| formula | symmetry | case | method | remark | result | measured |
|---|---|---|---|---|---|---|
| Pt<sub>2</sub>PdMn<sub>3</sub> | P3m1 | treated as non-magnetic | PBEsol | - | calculated band gap 0.0 eV | - |
| In<sub>3</sub>Al<sub>2</sub>As<sub>5</sub> | R-3m | - | PET-MAD-S 1.6 (machine-learned potential) | - | shear modulus (Hill average) 34.03 GPa; Young's modulus (Hill average) 88.10 GPa; elastic constant C11 118.1 GPa; elastic constant C12 43.82 GPa; elastic constant C13 51.24 GPa; elastic constant C33 113.8 GPa | - |
| CdB<sub>2</sub>O<sub>4</sub> | Cccm | - | r2SCAN | - | onset of strong absorption (10 per μm) 5.645 eV; reflectance at 589 nm 7.985 %; refractive index at 589 nm 1.788; extinction coefficient at 589 nm 0.000; refractive index at 193 nm 2.044; extinction coefficient at 193 nm 0.274 | - |
| Cu<sub>6</sub>MgGe | Cmmm | P4/mmm atomic arrangement | PET-OMat-S (machine-learned potential) | - | volume 13 Å³ per atom | - |
| wurtzite ZnTe | - | (10-10) biaxial strain, ε = -1.6% | PBEsol | - | hole mass (harmonic mean over directions) 0.237 m_e; energy relative to the unstrained cell 4.585 meV/atom; mean in-plane stress, positive in tension -1.581 GPa | unstrained ZnTe (phase not stated): hole mass = 0.6 m_e (directional geometric average mass) |
| MnAl2PbO6 | R3 | - | r2SCAN | not the ground state | shear modulus (Hill average) 85.51 GPa; Young's modulus (Hill average) 221.5 GPa; elastic constant C11 349.6 GPa; elastic constant C12 133.6 GPa; elastic constant C13 92.67 GPa; elastic constant C33 296.2 GPa | - |
| SrCaLu4O8 | Amm2 | - | r2SCAN | - | formation energy -3.6 eV per atom | - |
| InGa<sub>3</sub>As<sub>2</sub>Bi<sub>2</sub> | Pmm2 | - | N12 | - | formation energy 0.0 eV per atom | - |